Computed values

Formula  Symmetry  System  Functional  Remark  ΔEf [eV per atom]
InPt3  I4/mmm, #139  -  BLYP  doubtful: it includes the strain energy of another functional's geometry  -0.18
Mo5Nb2Ta  I4/mmm, #139  -  PBEsol  -  -0.13
Ni8Sb  I4/mmm, #139  -  PET-OMat-S (machine-learned potential)  -  -0.03
CoHf12Pt3  Fm-3, #202  -  PBEsol  -  -0.41
SrLaZn2Si2  P-3m1  -  r²SCAN  -  -0.62
CdSbTl3  P21/m, #11  -  LDA  doubtful: it includes the strain energy of another functional's geometry  0.06
ordered Cs0.5Rb0.5PbBi  Imm2, #44  -  N12  doubtful: it includes the strain energy of another functional's geometry  -0.21
BrC3Cl5Y6  Cm, #8  -  SG4  doubtful: it includes the strain energy of another functional's geometry  -1.51
Au4MgTi  P4/mmm, #123  -  optB86b-vdW  doubtful: it includes the strain energy of another functional's geometry  -0.46
BiK2Rb  P-6m2, #187  -  PET-MAD-S 1.6 (machine-learned potential)  -  -0.52
AgF6FrSn  P312, #149  -  HSE06  -  -2.41
Pd2SbY  P63/mmc, #194  -  HSE06  doubtful: it includes the strain energy of another functional's geometry  -1.11
F6InZn  R-3, #148  -  r²SCAN  -  -2.29
Np4As3P  Im-3m  -  MACE-MPA-0 (machine-learned potential)  -  -0.58
PtSe6Sn2  C2/m, #12  isolated sheet, 1 monolayer  optPBE-vdW  doubtful: it includes the strain energy of another functional's geometry  -0.27
AgPt3Ta  Cm, #8  -  PBEsol  -  -0.43